Calculated properties

When TiO₂:In,Sb (α-PbO₂ type, 1 In_Ti + 1 Sb_Ti per 8 f.u.) (lowest arrangement found, stress-free, space group C2) is calculated with r2SCAN+rVV10 (remark: not checked against measurements; the α-PbO2-type cell's phonons weren't tested), the average bond length dav of In is 2.125 Å, the In effective coordination number is 5.8, the average bond length dav of Ti is 1.943 Å, the Ti effective coordination number is 5.5, the average bond length dav of Sb is 1.977 Å and the Sb effective coordination number is 6. When the 180° wall between polar domains on the (112̄0) plane of wurtzite InN (the armchair inversion boundary, at -2% biaxial strain across the polar axis) is calculated with r2SCAN+rVV10 (remark: one structure has almost no gap), the average bond length of In in the domain interior is 2.140 Å, the d_mean(In) at the domain wall is 2.134 Å and the mean indium bond length at the transition state of the moving domain wall is 2.128 Å.